As2 Au1 K4 Rb1 [R-3m]
functional: r2SCAN
remark: doubtful
hole mass (harmonic mean over directions): 0.932 m_e

Ag1 Au1 K2 Se2 [C2/m]
functional: r2SCAN
hole mass (harmonic mean over directions): 0.842 m_e
shear modulus (Hill average): 8.75 GPa
Young's modulus (Hill average): 22.52 GPa
Poisson's ratio (Hill average): 0.288
longitudinal speed of sound in a polycrystal: 2.401 km/s

As2S2Se [R-3m], +1.5% biaxial strain in the (0001) plane
functional: r2SCAN
hole mass (harmonic mean over directions): 0.589 m_e

Se1 Te4 Zn5 [Cm], uniaxial strain ∥ [001]: +3%, transverse dimensions constant
functional: LDA
hole mass (harmonic mean over directions): 0.179 m_e
energy relative to the unstrained cell: 7.213 meV/atom
uniaxial stress, positive in tension: 2.843 GPa

Hg2 Mg1 Se3 [Cc]
functional: WC
remark: doubtful: the gap is so narrow that the bands may be inverted
hole mass (harmonic mean over directions): 0.101 m_e

Ba4 Br2 Cl1 I1 N4 Si2 [P1]
functional: LDA
remark: doubtful
hole mass (harmonic mean over directions): 4.103 m_e

C8H4Cr2Se8P2 [Cmce]
functional: r2SCAN+rVV10
hole mass (harmonic mean over directions): 0.806 m_e

Al2 In1 N4 Sc1 [I-4m2]
functional: v2-sregTM
remark: doubtful
hole mass (harmonic mean over directions): 0.605 m_e